Simulation summary

ordered GeS0.5Se0.5 in Pmn21, biaxial ε∥ = -1%, (010) plane / DFT (LDA) / orientationally averaged effective hole mass (harmonic average) 0.263 mₑ
ZrGeO4 in P-4m2, P = 3 GPa / DFT (LDA) (remark: doubtful) / orientationally averaged effective hole mass (harmonic average) 1.532 mₑ